Computed values

With LAK + Landauer transport, we obtain for a symmetric Σ9 (221)[1-10] tilt boundary with Ti-for-Ru substitution in RuAl (CsCl prototype) (3.75 solute atoms per nm²) (remark: the same calculation in r2SCAN missed its lab check on pure metals' clean boundaries; may not be converged) a specific resistance added to the clean boundary's of 0.533 fΩ m², a specific resistance of 1.43 fΩ m², a mean electron reflection probability of 66.4 % and a Landauer conductance per area of 0.4629 ×10¹⁵ S/m².
With PBEsol + Landauer transport, we obtain for interstitial C at the asymmetric 35.4° grain boundary (1 -4 1)/(-11 -4 5) (Σ27) in fcc Ir (site ranked 18 of 148 from the most stable by a learned potential, 1.06 solute atoms per nm²) (remark: the same calculation in r2SCAN missed its lab check on pure metals' clean boundaries) a specific resistance added to the clean boundary's of 0.012 fΩ m², a specific resistance of 0.622 fΩ m², a mean electron reflection probability (incident from the (1 -4 1) grain) of 56.4 %, a mean electron reflection probability (incident from the (-11 -4 5) grain) of 55.7 % and a Landauer conductance per area of 0.9010 ×10¹⁵ S/m².
With PBEsol + Landauer transport, we obtain for Sn at the Σ5 (310)[001] symmetric tilt grain boundary in bcc W (substituting for W, 6.3 solute atoms per nm²) (remark: the same calculation in r2SCAN missed its lab check on pure metals' clean boundaries; the solute changed the boundary's structure; may not be converged) a specific resistance added to the clean boundary's of 1.66 fΩ m², a specific resistance of 2.69 fΩ m², a mean electron reflection probability of 71.9 % and a Landauer conductance per area of 0.2672 ×10¹⁵ S/m².
With LAK + Landauer transport, we obtain for Zn at the (20-21)[1-210] symmetric tilt grain boundary in hcp Ru (substituting for Ru, 1.39 solute atoms per nm²) (remark: the same calculation in r2SCAN missed its lab check on pure metals' clean boundaries; may not be converged) a specific resistance added to the clean boundary's of 0.086 fΩ m², a specific resistance of 0.553 fΩ m², a mean electron reflection probability of 45.4 % and a Landauer conductance per area of 0.8219 ×10¹⁵ S/m².
With r²SCAN + Landauer transport, we obtain for Mg at the Σ9 (221)[1-10] symmetric tilt grain boundary in fcc Rh (substituting for Rh, 4.62 solute atoms per nm²) (remark: this method missed its lab check on pure metals' clean boundaries; may not be converged) a specific resistance added to the clean boundary's of 0.269 fΩ m², a specific resistance of 0.673 fΩ m², a mean electron reflection probability of 60.3 % and a Landauer conductance per area of 0.8961 ×10¹⁵ S/m².
With PBEsol + Landauer transport, we obtain for Mn at the Σ3 (112) symmetric tilt boundary with a [1-10] tilt axis in fcc copper (substituting for Cu, 3.19 solute atoms per nm²) (remark: the same calculation in r2SCAN missed its lab check on pure metals' clean boundaries; what a magnetic solute adds depends strongly on the functional; may not be converged) a specific resistance added to the clean boundary's of 0.113 fΩ m², a specific resistance of 0.217 fΩ m², a mean electron reflection probability of 19.7 % and a Landauer conductance per area of 0.9062 ×10¹⁵ S/m².
Calculations on Mg at the Σ13 (431)[-111] symmetric tilt grain boundary in bcc Mo (substituting for Mo, 0.99 solute atoms per nm²) with r²SCAN + Landauer transport (remark: this method missed its lab check on pure metals' clean boundaries; may not be converged) yield a specific resistance added to the clean boundary's of 0.022 fΩ m², a specific resistance of 0.833 fΩ m², a mean electron reflection probability of 49.7 % and a Landauer conductance per area of 0.5966 ×10¹⁵ S/m².